formula & symmetry & system & theory & remark & result & measured \\
\hline
CdBeSSe & P3m1 & - & vdW-DF-cx & - & electron band mass 0.15 m_e & - \\
NaPb & P4/mmm & - & PW91 & - & density of electronic states g(E) within roughly 0.2 eV on either side of the Fermi level 0.461 states/eV per atom; Fermi velocity averaged over the Fermi surface 10.43 10⁵ m/s & - \\
NaCl-type lanthanum monosulfide & - & at 3 GPa & PBE & - & a-axis length 5.815 angstrom; density ρ 5.775 g/cm^3; mean nearest-neighbour distance 2.908 angstrom; shortest bond length from S to its first coordination sphere 2.908 angstrom; longest S–neighbour distance in the first coordination sphere 2.908 angstrom; (V − V$_0$)/V$_0$ -3.368 % & LaS (Fm-3m) at ambient pressure: density 5660 kg/m³; LaS (cubic, Fm-3m) at ambient pressure: a = 5.854 Å \\
BaSrTi2O6 & I4mm & +4.5% uniaxial strain along [100] & PBEsol & without LO-TO splitting & ω$_{max}$(Γ) 765 1/cm & - \\
YZnFeO4 & R3m & - & PET-OMat-S (machine-learned potential) & - & shear modulus (VRH average) 56.69 GPa; Young's modulus E in the Hill approximation 150.3 GPa; elastic stiffness constant C$_{11}$ 221.2 GPa; elastic stiffness constant C$_{12}$ 108.2 GPa; elastic stiffness constant C$_{13}$ 109.3 GPa; elastic stiffness constant C$_{33}$ 200.5 GPa & - \\
Cs$_3$BrI$_2$ & P4/mmm & - & LAK & - & directionally averaged hole effective mass (harmonic mean) 1.099 m_e & - \\
ordered In$_{0.25}$Ga$_{0.25}$Sc$_{0.5}$N & P3m1 & - & PBE & without LO-TO splitting & ω$_{max}$(Γ) 638 1/cm & - \\
BAlAsBi & P3m1 & - & PET-OMat-S (machine-learned potential) & without LO-TO splitting & ω$_{max}$(Γ) 673 1/cm & - \\
orthorhombic potassium thioantimonate & - & -1% biaxial strain in the (001) plane & LDA & - & directionally averaged hole effective mass (harmonic mean) 1.408 m_e & - \\
ordered GaSe$_{0.5}$S$_{0.5}$ & P6$_3$mc & -0.5% biaxial strain in the (0001) plane & r2SCAN+D3(BJ) & - & directionally averaged hole effective mass (harmonic mean) 0.408 m_e; strain energy per atom 0.607 meV atom⁻¹; average of the two in-plane principal stresses (tension taken as positive) -0.704 GPa & - \\
In2AlP2As & P3m1 & - & PBE & - & softest optical mode frequency at q = 0 (negative if unstable) 45.62 1/cm & - \\
In$_5$Ga$_2$P$_4$As$_3$ & R3m & - & GFN1-xTB (tight binding) & - & elastic stiffness constant C$_{44}$ 15.79 GPa & - \\
romarchite (tin monoxide) & - & +1.6% biaxial strain in the (001) plane & PBE+D3(BJ) & without LO-TO splitting & ω$_{max}$(Γ) 423 1/cm & - \\
Sr$_2$YVO$_6$ & Fm$\bar{3}$m & - & PBEsol & - & density ρ 5.162 g/cm^3; mean nearest-neighbour distance 2.098 angstrom; a-axis length 8.087 angstrom; average distance from the Y site to its 6 nearest neighbors 2.176 angstrom & - \\
TiSnO$_4$ & I$\bar{4}$m2 & - & GW (G0W0 from PBE) & - & theoretical minimum direct band gap 4.285 eV & - \\
Al$_2$NP & R3m & +1% uniaxial strain along [11-20] & PBE0 & - & theoretical minimum direct band gap 0.821 eV & - \\
Ge5SiN8 & R-3m & - & PBEsol & - & directionally averaged hole effective mass (harmonic mean) 0.757 m_e; shear modulus (VRH average) 179.4 GPa; Young's modulus E in the Hill approximation 432.4 GPa; elastic stiffness constant C$_{11}$ 525.3 GPa; elastic stiffness constant C$_{12}$ 126.8 GPa & - \\
AuGaNCl & R3m & - & r2SCAN & - & a-axis length 3.212 angstrom; lattice constant c 20.75 angstrom; density ρ 8.494 g/cm^3; mean nearest-neighbour distance 2.371 angstrom & - \\
Cu$_2$ZnCl$_6$ & C2/m & - & optB88-vdW & - & magnetic moment 0.22 Bohr magnetons per atom & - \\
Ti2CSn MAX phase & P63/mmc & +1.5% shear strain between [11-20] and [1-100] & r2SCAN & doubtful: the k-mesh, or the interpolation on it, may be too coarse & density of electronic states g(E) within roughly 0.2 eV on either side of the Fermi level 0.443 states/eV per atom & - \\
AlBP$_2$ & Cm & - & LDA & - & ΔH$_f$ -0.07 eV/atom & - \\
NaZn$_2$Ge$_2$ & I4/mmm & - & PBEsol & - & volume 18.7 Å^3/atom & - \\
WBiI & P$\bar{6}$m2 & - & r2SCAN & - & density of electronic states g(E) within roughly 0.2 eV on either side of the Fermi level 0.930 states/eV per atom & - \\
Hg5S2Se2Te & I-4m2 & - & LDA & doubtful: it includes the strain energy of another functional's geometry & ΔH$_f$ -0.13 eV/atom & - \\